Simulation summary

| compound | case | theory | remark | quadrupole coupling eQVzz/h of ⁷⁵As [MHz] | field-gradient asymmetry η | net spin on the atom (in its Voronoi cell) [electrons] | net s spin on the atom (in its PAW sphere) [electrons] | net p spin on the atom (in its PAW sphere) [electrons] | net d spin on the atom (in its PAW sphere) [electrons] |
|---|---|---|---|---|---|---|---|---|---|
| AsGa | Os-for-Ga substitution, charge 0, spin 1/2, about C3v symmetry, nucleus: As with 1 Os at 2.40 Å and 3 Ga at 2.46 Å, 2.4 Å from the atom with the most spin | HSE06 | sensitive to the k-mesh | -60.7 | 0.00 | 0.086 | 0.006 | 0.027 | 0.001 |